* Ni2AuIn (space group P42/mmc): r²SCAN density 12.35 g/cm^3, average nearest-neighbor distance ⟨d$_{NN}$⟩ 2.656 Å, lattice constant a 6.199 Å, unit-cell parameter c 6.009 Å
* Zr2MnIr2ZnAl2 (space group Fmm2): r²SCAN density 9.968 g/cm^3, average nearest-neighbor distance ⟨d$_{NN}$⟩ 2.684 Å, lattice constant a 8.796 Å, b 8.811 Å, unit-cell parameter c 12.74 Å, ⟨d⟩ from the Zn site to its 14 NNs 2.900 Å
* PdAu$_2$Al$_4$ (space group R-3m): r²SCAN density 8.080 g/cm^3, average nearest-neighbor distance ⟨d$_{NN}$⟩ 2.560 Å, lattice constant a 3.984 Å, unit-cell parameter c 27.28 Å, mean first-shell distance ⟨R⟩ for the Al site 2.665 Å
* Pt7LiCu4 (space group Pmm2): GGA-PBEsol density 16.47 g/cm^3, average nearest-neighbor distance ⟨d$_{NN}$⟩ 2.604 Å, lattice constant a 2.719 Å, b 8.115 Å, unit-cell parameter c 7.435 Å, ⟨d⟩ from the Pt site to its 12 NNs 2.702 Å